At the DFT-HSE06 level, zirconium silicide (ZrSi<sub>64</sub>) (P-43m) shows a calculated band gap of 0.0 eV. According to r²SCAN+rVV10, CsPbPuS3 (P21/m) has an electron density of states mass of 9.5 m_e, an effective density of conduction states at 300 K of 7.3e+20 per cm³, a distance to the next conduction band of its spin of 0.00 eV, a distance to the conduction bottom of the other spin of 0.52 eV, a hole mass of 1.4 m_e and a hole density of states mass of 2.2 m_e.